Formula  Space group  Theory  Result
monoclinic Ac2 Cs3 La1 S6  C2/m  r2SCAN+rVV10  11 component of the elastic stiffness tensor in Voigt notation 73.2 GPa; 12 component of the elastic stiffness tensor in Voigt notation 23.7 GPa; 13 component of the elastic stiffness tensor in Voigt notation 24.6 GPa; 22 component of the elastic stiffness tensor in Voigt notation 73.2 GPa; 23 component of the elastic stiffness tensor in Voigt notation 24.7 GPa; 33 component of the elastic stiffness tensor in Voigt notation 63.4 GPa
monoclinic O6 Ru1 Y2  P21/c  r2SCAN  11 component of the elastic stiffness tensor in Voigt notation 166 GPa; 12 component of the elastic stiffness tensor in Voigt notation 90.5 GPa; 13 component of the elastic stiffness tensor in Voigt notation 33.0 GPa; 22 component of the elastic stiffness tensor in Voigt notation 207 GPa; 23 component of the elastic stiffness tensor in Voigt notation 92.6 GPa; 33 component of the elastic stiffness tensor in Voigt notation 97.8 GPa
tetragonal Ca2 Cu3 Ge4 Rh1  P-4m2  r2SCAN  11 component of the elastic stiffness tensor in Voigt notation 124 GPa; 12 component of the elastic stiffness tensor in Voigt notation 64.6 GPa; 13 component of the elastic stiffness tensor in Voigt notation 81.0 GPa; 33 component of the elastic stiffness tensor in Voigt notation 146 GPa; 44 component of the elastic stiffness tensor in Voigt notation 34.3 GPa; 66 component of the elastic stiffness tensor in Voigt notation 31.1 GPa
Sc4GeAsS2  P2/m  r2SCAN  11 component of the elastic stiffness tensor in Voigt notation 170 GPa; 12 component of the elastic stiffness tensor in Voigt notation 48.8 GPa; 13 component of the elastic stiffness tensor in Voigt notation 56.3 GPa; 22 component of the elastic stiffness tensor in Voigt notation 169 GPa; 23 component of the elastic stiffness tensor in Voigt notation 57.6 GPa; 33 component of the elastic stiffness tensor in Voigt notation 158 GPa